Computed values

- Sr2NiO3I (P4/nmm): DFT-HSE06 computed E$_{g}$ 0.0 eV
- HfSn3S6Se2 (P3m1), +3% biaxial strain in the (10-10) plane: HSE03 computed E$_{g}$ 0.9 eV
- Ca3Ag2Ga (P4/mmm), -1% biaxial strain in the (100) plane: DFT-r2SCAN computed E$_{g}$ 0.0 eV
- ordered TiS$_{0.5}$Se$_{1.5}$ (P2/m): DFT-HSE06 computed E$_{g}$ 0.3 eV